DFT results

[DFT-r2SCAN] InTcSc2 [Fm-3m, cubic]: enthalpy of formation = -0.38 eV per atom